{"formula": "Ga3InP3Sb", "sg": "P3m1, No. 156", "xc": "PET-OMat-S (machine-learned potential)", "polycrystalline shear modulus in the Voigt-Reuss-Hill approximation [GPa]": 32.91, "modulus of elasticity (Hill average) [GPa]": 83.12, "elastic modulus C11 [GPa]": 103.9, "elastic modulus C12 [GPa]": 39.23, "elastic modulus C13 [GPa]": 26.70, "elastic modulus C33 [GPa]": 133.6}
{"formula": "Ge2Si2TiV", "sg": "F222, No. 22", "xc": "PET-MAD-S 1.6 (machine-learned potential)", "polycrystalline shear modulus in the Voigt-Reuss-Hill approximation [GPa]": 109.5, "modulus of elasticity (Hill average) [GPa]": 259.8, "isotropic Poisson ratio (VRH)": 0.186, "aggregate compressional wave velocity VP [km s⁻¹]": 6.938, "aggregate shear-wave velocity VS [km s⁻¹]": 4.309, "Debye temperature from elastic wave velocities [K]": 585.6}
{"formula": "CaClNSr", "sg": "P-6m2, No. 187", "xc": "PET-MAD-S 1.6 (machine-learned potential)", "polycrystalline shear modulus in the Voigt-Reuss-Hill approximation [GPa]": 35.15, "modulus of elasticity (Hill average) [GPa]": 86.84, "energy relative to the P63mc phase [meV per atom]": 1.14, "isotropic Poisson ratio (VRH)": 0.235, "aggregate compressional wave velocity VP [km s⁻¹]": 5.397, "aggregate shear-wave velocity VS [km s⁻¹]": 3.175}
{"formula": "AsGa2Ti6", "sg": "P-62m, No. 189", "xc": "PET-OMAD-S (machine-learned potential)", "polycrystalline shear modulus in the Voigt-Reuss-Hill approximation [GPa]": 46.58, "modulus of elasticity (Hill average) [GPa]": 123.8, "elastic modulus C11 [GPa]": 194.8, "elastic modulus C12 [GPa]": 80.68, "elastic modulus C13 [GPa]": 108.4, "elastic modulus C33 [GPa]": 124.6}
{"formula": "Sn4GeSi3", "sg": "Cm", "xc": "PET-OMat-S (machine-learned potential)", "polycrystalline shear modulus in the Voigt-Reuss-Hill approximation [GPa]": 33.56, "modulus of elasticity (Hill average) [GPa]": 81.95, "highest zone-center phonon frequency of the computed cell [cm-1]": 331.5, "formation energy referenced to the Cm phases of Ge5Si3 and Sn5Si3 [meV per atom]": 7.721, "isotropic Poisson ratio (VRH)": 0.221, "empirically estimated Vickers hardness [GPa]": 5.068}
{"formula": "Ga2S5Zn2", "sg": "P-3m1, No. 164", "xc": "PET-OMAD-S+D3(BJ) (machine-learned potential)", "polycrystalline shear modulus in the Voigt-Reuss-Hill approximation [GPa]": 27.21, "modulus of elasticity (Hill average) [GPa]": 70.05, "elastic modulus C11 [GPa]": 121.6, "elastic modulus C12 [GPa]": 49.75, "elastic modulus C13 [GPa]": 24.08, "elastic modulus C33 [GPa]": 76.85}
{"formula": "Cu2LaO4Y", "sg": "P-3m1, No. 164", "xc": "PBEsol", "polycrystalline shear modulus in the Voigt-Reuss-Hill approximation [GPa]": 28.58, "modulus of elasticity (Hill average) [GPa]": 79.31, "elastic modulus C11 [GPa]": 168.1, "elastic modulus C12 [GPa]": 72.27, "elastic modulus C13 [GPa]": 88.94}
{"formula": "As3Ga3In2Sb2", "sg": "Imm2, No. 44", "xc": "MACE-MPA-0 (machine-learned potential)", "polycrystalline shear modulus in the Voigt-Reuss-Hill approximation [GPa]": 23.23, "modulus of elasticity (Hill average) [GPa]": 60.28, "isotropic Poisson ratio (VRH)": 0.298, "empirically estimated Vickers hardness [GPa]": 3.507, "aggregate compressional wave velocity VP [km s⁻¹]": 3.907, "aggregate shear-wave velocity VS [km s⁻¹]": 2.097}